Ba3Ru2O6(O2)3 (C2/m); DFT-r2SCAN; ΔH_f: -1.53 eV atom⁻¹
ytterbium molybdenum oxide (Yb2Mo3O12) (P-421m); DFT-r2SCAN; shear modulus: 36 GPa; elastic modulus (E): 92 GPa
Sr3Ir8Ge7Si (Amm2); DFT-r2SCAN; mass per unit volume: 11.00 g cm⁻³; decomposition energy ΔE_d (compound minus competing phases): 76 meV/atom; cohesive energy (E_coh): 5.57 eV atom⁻¹; DOS at E_F: 0.32 per eV per atom
rubidium copper silicide (RbCuSi2) (Fd-3m), (100) facet; DFT-r2SCAN; γ_surf: 0.42 J/m^2